Calculated properties

According to r²SCAN, neutral Ru on the Ti site (RuTi) (next to 1 Al, 8 Ru and 5 Ti) in Ti-Ru-Al compound Ti₅Ru₈Al₃ (space group P2/m) (32-atom cell, from the pure elements) has an E_form of 2.83 eV.

At the r²SCAN+SOC level, a neutral Si vacancy in SrRhGe2Si (space group I4mm) (45-atom cell, from the pure elements) (remark: doubtful: it includes the strain energy of another functional's geometry) shows an E_form of 1.36 eV.

According to PET-OMat-S (machine-learned potential), a neutral Si vacancy (VSi) in MgZnSiO₄ (space group C2/m) (28-atom cell, from the pure elements) has an E_form of 12.78 eV.

According to r²SCAN, a neutral Y vacancy (VY) (next to 3 P and 3 S) in Y₈P₃S₄ (space group C2/m) (30-atom cell, from the pure elements) (remark: doubtful) has an E_form of 3.42 eV.

At the PBEsol level, a neutral Bi vacancy (VBi) in magnesium rhodium bismuth oxide Mg₂RhBiO₆ (space group R3) (40-atom cell, from the pure elements) shows an E_form of 5.50 eV.

According to r²SCAN+D3(BJ), a neutral Ta vacancy (VTa) in tantalum tungsten sulfide TaWS₄ (space group R3m) (24-atom cell, from the pure elements) has an E_form of 5.83 eV.

According to LDA, neutral O at an interstitial site (Oᵢ) in niobium nickel phosphide Nb₄NiP (space group P4/mcc) (24-atom cell, from the pure elements) (remark: doubtful: it includes the strain energy of another functional's geometry) has an E_form of -3.23 eV.

According to vdW-DF3-opt2, neutral Zn on the Ca site (ZnCa) (next to 6 Cu and 6 P) in calcium copper zinc phosphide Ca₃Cu₂Zn₂P₄ (space group P-3m1) (33-atom cell, from the pure elements) (remark: doubtful: it includes the strain energy of another functional's geometry) has an E_form of 3.46 eV.